{"compound": "NbSiC2", "space_group": "P6_3mc, hexagonal", "system": "[11-20] axis strained uniaxially by -2.4%", "method": "DFT-PBE", "average lateral strain [%]": 0.572}
{"compound": "NaLi2CuTiSe4", "space_group": "P-42m", "system": "-3% biaxial strain in the (001) plane, other dimensions held", "method": "DFT-HSE06", "computed direct band gap [eV]": 2.974}
{"compound": "B20 PtAl", "space_group": "P213", "method": "DFT-PBEsol", "cell volume per atom [Å^3/atom]": 14.4}
{"compound": "Ga3Al3As5Sb", "space_group": "P3m1, trigonal", "method": "PET-OMat-S (machine-learned potential)", "remark": "without LO-TO splitting", "ω_max(Γ) [1/cm]": 357}
{"compound": "Al4NP2As", "space_group": "R3m, rhombohedral", "method": "DFT-PBE", "elastic stiffness c44 [GPa]": 40.20}
{"compound": "BiAsO4", "space_group": "Cmmm, orthorhombic", "method": "DFT-PBE", "heat of formation [eV atom⁻¹]": -1.01, "observed": "BiAsO4 (phase not stated): formation enthalpy -795.21 kJ/mol (298.15 K)"}
{"compound": "Co9PtNi2", "space_group": "P4/mmm, tetragonal", "system": "biaxially strained by +4.5% in the (001) plane", "method": "DFT (LDA)", "density of states N(E) averaged over approximately EF ± 0.4 eV [states/eV per atom]": 1.220, "spin polarization ratio near the Fermi energy [%]": -63.04, "maximum site-projected spin moment [μB]": 1.710}
{"compound": "Pt", "space_group": "Fm-3m", "method": "revTPSS", "density of states N(E) averaged over approximately EF ± 0.2 eV [states/eV per atom]": 1.751, "Fermi velocity averaged over the Fermi surface [10⁵ m/s]": 4.366, "GH [GPa]": 63.33, "Hill Young's modulus EH [GPa]": 177.2, "elastic stiffness c11 [GPa]": 356.6, "elastic stiffness c12 [GPa]": 258.9, "observed": "shear modulus 60.9 GPa (annealed), Young's modulus 166 GPa (fcc), C11 346.7 GPa (cubic, single crystal), C12 251 GPa (cubic, single crystal, 298 K)"}
{"compound": "Hf2Ag", "space_group": "I4/mmm", "system": "at 1.5 GPa", "method": "rev-vdW-DF2", "cell volume per atom [Å^3/atom]": 20.2}
{"compound": "ordered PbS0.6Te0.4", "space_group": "R-3m, rhombohedral", "method": "DFT-PBE", "computed direct band gap [eV]": 0.432}
{"compound": "rutile GeO2", "space_group": "P4_2/mnm, tetragonal", "method": "CHGNet 0.3.0 (machine-learned potential)", "elastic stiffness c44 [GPa]": 112.0, "Poisson's ratio (Voigt–Reuss–Hill average)": 0.272, "vL (polycrystal) [km s⁻¹]": 7.300, "polycrystalline shear wave velocity [km s⁻¹]": 4.085, "Debye temperature from elastic constants [K]": 633.8, "observed": "C44 161.5 GPa (rutile structure, 298 K), Poisson's ratio 0.256 (rutile, 293 K, Hill average of single-crystal elastic constants, ultrasonic pulse), longitudinal speed of sound 8.56 km/s (rutile, 293 K, Hill average of single-crystal elastic constants, ultrasonic pulse), transverse speed of sound 4.9 km/s (rutile, 298 K), Debye temperature 870 K (tetragonal)"}
{"compound": "ordered Hf0.75Zr0.25O2", "space_group": "I-42m, tetragonal", "system": "[001] axis strained uniaxially by +1%", "method": "DFT-PBEsol", "cell parameter a [Å]": 5.046, "c-axis lattice parameter [Å]": 10.39, "crystal density [g/cm3]": 9.470, "average nearest-neighbor distance [Å]": 2.066, "shortest O–X distance (X in the first shell) [Å]": 2.058, "longest O–neighbour distance in the first coordination sphere [Å]": 2.601}
{"compound": "TaHfTe4", "space_group": "P2/m", "method": "PBE+D3(BJ)", "density of states N(E) averaged over approximately EF ± 0.2 eV [states/eV per atom]": 0.511}
{"compound": "TaCrMoC3", "space_group": "P3m1, trigonal", "system": "biaxially strained by -1% in the (0001) plane", "method": "DFT-PBE", "strain along the (0001) plane normal [%]": 0.930}
{"compound": "Sr2CaF6", "space_group": "Immm, orthorhombic", "method": "DFT-r2SCAN", "remark": "doubtful: it includes the strain energy of another functional's geometry", "heat of formation [eV atom⁻¹]": -4.24}
{"compound": "GeBi3SbTe7", "space_group": "P3m1", "method": "r²SCAN+rVV10", "CBM effective mass [m₀]": 0.17}
{"compound": "ZrCuAl4", "space_group": "Cmme, orthorhombic", "method": "EAM (force field)", "remark": "doubtful: it relaxed to a cell whose proportions differ from the given one's by over 8%", "cell volume per atom [Å^3/atom]": 18.6}
{"compound": "VTaNb2N4", "space_group": "P4/mmm, tetragonal", "method": "SevenNet-0 (machine-learned potential)", "elastic stiffness c44 [GPa]": 7.05, "Poisson's ratio (Voigt–Reuss–Hill average)": 0.421}
{"compound": "Ru2Pt2GeSi3", "space_group": "Pm", "method": "PET-OMat-S (machine-learned potential)", "cell volume per atom [Å^3/atom]": 14.8}
{"compound": "ordered Ge0.25Si0.75O2", "space_group": "Pmmm, orthorhombic", "system": "biaxially strained by +2.4% in the (001) plane", "method": "HSE06@PBE", "computed direct band gap [eV]": 5.313}
{"compound": "SrEuCuO4", "space_group": "I4mm, tetragonal", "method": "HSEsol", "net magnetization [μ_B/atom]": 0.79}
{"compound": "CaMnFeP2", "space_group": "I-4m2, tetragonal", "system": "biaxially strained by +2% in the (001) plane", "method": "DFT-PBEsol", "cell parameter a [Å]": 3.899, "c-axis lattice parameter [Å]": 9.490, "crystal density [g/cm3]": 4.898, "average nearest-neighbor distance [Å]": 2.379, "shortest P–X distance (X in the first shell) [Å]": 2.207, "longest P–neighbour distance in the first coordination sphere [Å]": 2.207}
{"compound": "HfTi2CN2", "space_group": "I4mm, tetragonal", "method": "DFT-PBE", "(ρλ)_c [10⁻¹⁶ Ω m²]": 20.37}
{"compound": "PtSSe", "system": "two-dimensional crystal", "method": "DFT (LDA)", "remark": "doubtful", "E_vac − E_CBM [eV]": 5.01}
{"compound": "Ti4C3N", "space_group": "R-3m, rhombohedral", "method": "DFT-PBE", "cell volume per atom [Å^3/atom]": 10.0}
{"compound": "Lu3Co6Ge2", "space_group": "Im-3m, cubic", "method": "DFT-PBE", "cell volume per atom [Å^3/atom]": 15.1}
{"compound": "CoCu2", "space_group": "I4/mmm, tetragonal", "method": "DFT-PBEsol", "net magnetization [μ_B/atom]": 0.53}
{"compound": "ordered MoS1.5Te0.5", "space_group": "Imm2, orthorhombic", "method": "DFT (LDA)", "cell volume per atom [Å^3/atom]": 19.2}
{"compound": "Nb4O5S5", "space_group": "P-1, triclinic", "method": "SevenNet-0 (machine-learned potential)", "remark": "without LO-TO splitting", "ω_max(Γ) [1/cm]": 785}
{"compound": "Na2BaMgP2O8", "space_group": "P-3, trigonal", "system": "biaxially strained by -0.75% in the (0001) plane", "method": "DFT-PBE", "strain along the (0001) plane normal [%]": 0.549}
{"compound": "ordered GaP0.5As0.5", "space_group": "R3m, rhombohedral", "system": "keeping the In2PAs lattice", "method": "DFT-PBE", "minimum optical phonon frequency ω_min at the Γ point (imaginary modes negative) [1/cm]": 73.27}
{"compound": "Fe3Pt3PdNi5", "space_group": "Pm", "system": "+0.5% uniaxial strain along [100]", "method": "DFT-PBE", "cell volume per atom [Å^3/atom]": 12.9}